When Ta3Rh4In2Sb3 [P-43m] is calculated with r2SCAN+rVV10, the crystallographic density Dx is 10.93 g/cm^3 and the E_coh is 5.65 eV per atom. We ran r2SCAN+rVV10 on ZnB2Se4 [Pc] and found that its crystallographic density Dx is 5.18 g/cm^3, its signed distance to the hull of all other phases (positive above) is 42 meV atom⁻¹ and its E_coh is 3.92 eV per atom. When K2Mg4Bi2TeSe [P21] is calculated with r2SCAN+rVV10, the crystallographic density Dx is 4.20 g/cm^3, the signed distance to the hull of all other phases (positive above) is 11 meV atom⁻¹ and the E_coh is 2.81 eV per atom. When Mg19CoO20 [P4/mmm] is calculated with r2SCAN+U, the crystallographic density Dx is 3.75 g/cm^3 and the signed distance to the hull of all other phases (positive above) is 1 meV atom⁻¹. When Be2SiO4 (beryllium silicate) [P-42m] is calculated with DFT (r2SCAN), the crystallographic density Dx is 3.13 g/cm^3, the signed distance to the hull of all other phases (positive above) is 151 meV atom⁻¹ and the E_coh is 6.24 eV per atom. In the lab, Be2SiO4 (phenazite, R-3) shows a density of 3 g/cm³ (298 K). We ran DFT (r2SCAN) on RbHgCd2Te3 [P42/mnm] and found that its crystallographic density Dx is 5.70 g/cm^3, its signed distance to the hull of all other phases (positive above) is 26 meV atom⁻¹ and its E_coh is 2.08 eV per atom. We ran r2SCAN+rVV10 on K11Bi5O12 [P1] and found that its crystallographic density Dx is 4.72 g/cm^3, its signed distance to the hull of all other phases (positive above) is 46 meV atom⁻¹ and its E_coh is 3.51 eV per atom. When TaRe2B [Cmcm] is calculated with DFT-PBEsol, the crystallographic density Dx is 18.13 g/cm^3, the signed distance to the hull of all other phases (positive above) is 25 meV atom⁻¹ and the DOS(EF) is 0.29 per eV per atom. When Cs5Tl3Ni8Cr12O48 [R3] is calculated with r2SCAN+U, the crystallographic density Dx is 4.67 g/cm^3 and the signed distance to the hull of all other phases (positive above) is -4 meV atom⁻¹. We ran DFT (r2SCAN) on ScNiAs [F-43m] and found that its crystallographic density Dx is 6.08 g/cm^3 and its signed distance to the hull of all other phases (positive above) is 8 meV atom⁻¹. We ran r2SCAN+rVV10 on SrGe5(P2Se6)3 [Pc] and found that its crystallographic density Dx is 4.46 g/cm^3, its signed distance to the hull of all other phases (positive above) is 45 meV atom⁻¹ and its E_coh is 3.40 eV per atom. When ZnBe4O5 [P21] is calculated with DFT (r2SCAN), the crystallographic density Dx is 3.93 g/cm^3, the signed distance to the hull of all other phases (positive above) is 36 meV atom⁻¹ and the E_coh is 5.76 eV per atom. When SnBi2Sb2 [P-3m1] is calculated with DFT (r2SCAN), the crystallographic density Dx is 7.85 g/cm^3, the signed distance to the hull of all other phases (positive above) is 26 meV atom⁻¹, the E_coh is 2.57 eV per atom and the DOS(EF) is 0.15 per eV per atom. When Sr2Ti5O12 [Amm2] is calculated with DFT (r2SCAN), the crystallographic density Dx is 4.55 g/cm^3, the signed distance to the hull of all other phases (positive above) is 31 meV atom⁻¹ and the E_coh is 6.58 eV per atom. We ran DFT (r2SCAN) on ZnGa4As4S [Cm] and found that its crystallographic density Dx is 5.06 g/cm^3, its signed distance to the hull of all other phases (positive above) is 35 meV atom⁻¹ and its E_coh is 3.25 eV per atom. We ran DFT-PBEsol on MgZr3N4 [P63/mmc] and found that its crystallographic density Dx is 6.37 g/cm^3, its signed distance to the hull of all other phases (positive above) is 27 meV atom⁻¹ and its DOS(EF) is 0.12 per eV per atom. We ran r2SCAN+U+rVV10 on VMoO5 (vanadyl molybdate) [P4/n] and found that its crystallographic density Dx is 4.25 g/cm^3 and its signed distance to the hull of all other phases (positive above) is 21 meV atom⁻¹. When ScAsS [P4/nmm] is calculated with DFT (r2SCAN), the crystallographic density Dx is 4.62 g/cm^3, the signed distance to the hull of all other phases (positive above) is 59 meV atom⁻¹, the E_coh is 4.80 eV per atom and the DOS(EF) is 0.08 per eV per atom. When NdN (neodymium mononitride) [R3m] is calculated with optB86b-vdW, the crystallographic density Dx is 7.75 g/cm^3 and the signed distance to the hull of all other phases (positive above) is -247 meV atom⁻¹. In experiments on NdN (Fm-3m), the density is 7.69 g/cm³. When BeNbTe [Cmcm] is calculated with r2SCAN+rVV10, the crystallographic density Dx is 6.74 g/cm^3, the signed distance to the hull of all other phases (positive above) is 34 meV atom⁻¹, the E_coh is 4.79 eV per atom and the DOS(EF) is 0.55 per eV per atom. We ran DFT (r2SCAN) on SnSiSe4 [I-4] and found that its crystallographic density Dx is 4.33 g/cm^3, its signed distance to the hull of all other phases (positive above) is 15 meV atom⁻¹ and its E_coh is 3.47 eV per atom. We ran DFT (r2SCAN) on La2InF [P4/nmm] and found that its crystallographic density Dx is 6.19 g/cm^3, its E_coh is 4.49 eV per atom and its DOS(EF) is 0.458 per eV per atom. We ran DFT (r2SCAN) on Al2GeO5 [Pnma] and found that its crystallographic density Dx is 3.91 g/cm^3, its signed distance to the hull of all other phases (positive above) is 31 meV atom⁻¹ and its E_coh is 5.89 eV per atom. When Ba3Mn7O10 [Pmmn] is calculated with r2SCAN+U, the crystallographic density Dx is 5.73 g/cm^3 and the signed distance to the hull of all other phases (positive above) is 13 meV atom⁻¹.